Simulation summary

r²SCAN predicts that Co<sub>4</sub>IrAl<sub>5</sub> in P4/mmm (remark: doubtful: the cells may be in different spin or electronic states, so their differences needn't come from the stated change) has an E<sub>f</sub> of -0.67 eV per atom. r2SCAN+rVV10 predicts that Pd<sub>3</sub>Ni<sub>2</sub>AgIn<sub>2</sub> in R3m (remark: doubtful: it includes the strain energy of another functional's geometry) has an E<sub>f</sub> of -0.20 eV per atom. r²SCAN predicts that Rh5Ni2 in I4/mmm (remark: doubtful: it includes the strain energy of another functional's geometry) has an E<sub>f</sub> of 0.04 eV per atom. WC gives HfVF<sub>6</sub> in Fm-3m an E<sub>f</sub> of -3.51 eV per atom. r2SCAN-L gives InAl<sub>5</sub>PSb<sub>5</sub> in P3m1 an E<sub>f</sub> of -0.28 eV per atom. r²SCAN gives CaIn<sub>2</sub>SiO<sub>6</sub> in Cc an E<sub>f</sub> of -2.44 eV per atom. rVV10 predicts that C<sub>13</sub>H<sub>6</sub>F<sub>4</sub>O<sub>4</sub>Te in P2<sub>1</sub>2<sub>1</sub>2<sub>1</sub> has an E<sub>f</sub> of -0.48 eV per atom. MACE-MPA-0 (machine-learned potential) gives PbSiC<sub>2</sub> in R3m (remark: doubtful: it includes the strain energy of another functional's geometry) an E<sub>f</sub> of 0.84 eV per atom. GGA-PBEsol gives Cd<sub>6</sub>S<sub>4</sub>SeTe in P3m1 an E<sub>f</sub> of -0.56 eV per atom. rev-vdW-DF2 predicts that Lu<sub>3</sub>ZrAs<sub>4</sub> in Cmmm has an E<sub>f</sub> of -1.39 eV per atom. r2SCAN-L gives MnNiGe in P6<sub>3</sub>/mmc (remark: doubtful: it includes the strain energy of another functional's geometry) an E<sub>f</sub> of -0.21 eV per atom. PET-OMat-S (machine-learned potential) predicts that LiMgSc8Cd2Zn4 in P2/m has an E<sub>f</sub> of -0.23 eV per atom.